Computed values

OsPtO4 (No. 65), (010) surface plane, slab thickness = 12.9 Å / RPBE / surface energy 0.72 J/m2
Cs2AgF4 (I4/mmm), (001) surface, 7.4 Å film / DFT (PBE) / surface energy 0.08 J/m2
hexagonal LiO (P63/mmc), (11-20) surface, 7.9 Å film / DFT-LDA (remark: doubtful: it includes the strain energy of another functional's geometry) / surface energy 1.05 J/m2
Cu2InAlO4 (C2/m), (010) surface, 6.2 Å film / DFT (PBE) / surface energy 0.75 J/m2
face-centered tetragonal indium, (101) surface plane, slab thickness = 11.1 Å / DFT (PBE) / surface energy 0.30 J/m2; vs lab value: In (I4/mmm): mean surface energy 0.63 J/m² (generally measured just below melting point)
CrGeTe2 (No. 58), (001) surface plane, slab thickness = 4.1 Å / PET-OMat-S (machine-learned potential) / surface energy 0.17 J/m2
TiMoSi4 (No. 22), (110) surface plane, slab thickness = 6.1 Å / DFT (PBE) (remark: doubtful: it includes the strain energy of another functional's geometry) / surface energy 2.32 J/m2
FeCoNi (Imm2), (100) surface, 6.0 Å film / MEAM (force field) / surface energy 2.17 J/m2
beta-strontium disilicide, (110) surface plane, slab thickness = 4.7 Å / PBEsol+D3 (remark: doubtful: it includes the strain energy of another functional's geometry) / surface energy 0.90 J/m2
In2Ga2AlP5 (No. 160), (11-20) surface plane, slab thickness = 7.9 Å / PET-OMAD-S (machine-learned potential) / surface energy 0.76 J/m2
titanium orthosilicate (TiSiO4) (No. 65), (010) surface plane, slab thickness = 15.6 Å / PBE+U (remark: doubtful: it includes the strain energy of another functional's geometry) / surface energy 1.18 J/m2
manganese phosphide (MnP) (No. 62), (001) surface plane, slab thickness = 11.6 Å / DFT (PBE) (remark: doubtful: it includes the strain energy of another functional's geometry) / surface energy 2.25 J/m2
iron(II) oxide (FeO) (No. 131), (101) surface plane, slab thickness = 9.7 Å / SevenNet-l3i5 (machine-learned potential) (remark: not the ground state) / surface energy 0.81 J/m2
Y2Sc2AlPN4 (No. 44), (010) surface plane, slab thickness = 6.8 Å / DFT (PBEsol) / surface energy 1.17 J/m2
NiAs-type chromium monotelluride (No. 194), (11-20) surface plane, slab thickness = 10.1 Å / MACE-MPA-0 (machine-learned potential) / surface energy 0.54 J/m2
Ga2PAs (No. 156), (11-20) surface plane, slab thickness = 9.8 Å / DFT (PBE) (remark: doubtful: it includes the strain energy of another functional's geometry) / surface energy 0.54 J/m2
tetragonal YBa2Cu3O6 (P4/mmm), (101) surface, 3.7 Å film / r2SCAN meta-GGA / surface energy 1.00 J/m2
CuGaSSe (No. 156), (11-20) surface plane, slab thickness = 3.9 Å / PET-MAD-S 1.6 (machine-learned potential) / surface energy 0.21 J/m2
MoP2 (C2/m), (100) surface, 14.9 Å film / DFT (PBE) / surface energy 1.45 J/m2
PdTeSe (No. 156), (11-20) surface plane, slab thickness = 9.9 Å / SevenNet-l3i5 (machine-learned potential) / surface energy 0.36 J/m2
AgIn (No. 187), (11-20) surface plane, slab thickness = 6.3 Å / vdW-DF-cx (remark: doubtful: it includes the strain energy of another functional's geometry) / surface energy 0.84 J/m2
InGaS3 (No. 12), (001) surface plane, slab thickness = 14.0 Å / r2SCAN+rVV10 (remark: doubtful: it includes the strain energy of another functional's geometry) / surface energy 0.91 J/m2
In4GaSb5 (No. 160), (11-20) surface plane, slab thickness = 4.6 Å / DFT (PBEsol) / surface energy 0.38 J/m2
NiCu (No. 221), (110) surface plane, slab thickness = 9.8 Å / PET-OMat-S (machine-learned potential) / surface energy 1.87 J/m2